Computed values

compound & symmetry & case & theory & remark & result \\
\hline
Au$_4$GaSr$_2$Zn$_3$ & P-4m2 & Ga$_{\mathrm{Au}}^{×}$ (site 2 of 3), supercell size: 30 atoms & r2SCAN & - & density of states within about 0.4 eV of the Fermi level 0.390 states/eV per atom \\
Al$_9$CoMoNb & P312 & Ga$_{\mathrm{Al}}$ (site 3 of 4), 1 out of 27 & mBEEF & - & density of states within about 0.4 eV of the Fermi level 0.572 states/eV per atom \\
IrPd$_3$Sc$_4$ & P4/mmm & V$_{\mathrm{Sc}}^{×}$ (next to 8 Pd and 6 Sc), supercell size: 32 atoms & r2SCAN+SOC & - & density of states within about 0.4 eV of the Fermi level 0.561 states/eV per atom \\
Cu$_4$MgY & F-43m & V$_{\mathrm{Y}}^{×}$, supercell size: 24 atoms & LDA & - & density of states within about 0.4 eV of the Fermi level 0.498 states/eV per atom \\
Ru3AuAl4 & Pmmm & Ga substituting for Al (next to 6 Al and 8 Ru), 1 in 16 & r2SCAN & - & density of states within about 0.4 eV of the Fermi level 0.240 states/eV per atom \\
Ag$_2$AuCu$_5$ & Cmmm & - & r2SCAN & - & density of states within about 0.4 eV of the Fermi level 0.263 states/eV per atom; energy of mixing from Au3Cu5 and Ag3Cu5 in the Cmmm structure -0.970 meV/atom \\
TiPtNi3Al5 & P1 & neutral Ni vacancy (next to 8 Al and 4 Ni), 30-atom cell & r2SCAN+rVV10 & - & density of states within about 0.4 eV of the Fermi level 0.456 states/eV per atom \\
BiNi$_{12}$Sn$_3$ & P4/mmm & Zn$_{\mathrm{Ni}}$ (site 3 of 5), with 8.33% zinc & HSE06 & - & density of states within about 0.4 eV of the Fermi level 0.423 states/eV per atom \\
Au$_3$BaGe & C2/m & As$_{\mathrm{Ge}}$, 1 out of 6 & WC & - & density of states within about 0.4 eV of the Fermi level 0.372 states/eV per atom \\
Ti2Fe3Ge2 & R3m & Os substituting for Fe (site 2 of 3), 1 in 12 & r2SCAN+rVV10 & doubtful & density of states within about 0.4 eV of the Fermi level 0.573 states/eV per atom; spin polarisation near the Fermi level -26.97 %; net spin moment of the cell 7.516 μB; largest spin moment on one atom 2.255 μB \\
Hf$_4$S$_3$Se$_3$Te$_2$ & P1 & - & HSE06+D3(BJ) & - & density of states within about 0.4 eV of the Fermi level 0.112 states/eV per atom \\
BaGaInMg$_2$ & I4mm & C$_{\mathrm{i}}^{×}$, supercell size: 25 atoms & r2SCAN & - & density of states within about 0.4 eV of the Fermi level 0.460 states/eV per atom \\
Ti2Si & I4/mcm & - & HSE06 & - & density of states within about 0.4 eV of the Fermi level 0.358 states/eV per atom \\
Hf$_2$MoZn$_2$ & Cmmm & Ti$_{\mathrm{Mo}}$, 1 out of 7 & N12 & - & density of states within about 0.4 eV of the Fermi level 0.821 states/eV per atom \\
Ag$_3$SiTe$_4$ & I-42m & - & r2SCAN & - & density of states within about 0.4 eV of the Fermi level 0.497 states/eV per atom \\
Ti3TaC2 & R-3m & neutral Ti vacancy, 24-atom cell & PBEsol & - & density of states within about 0.4 eV of the Fermi level 0.596 states/eV per atom \\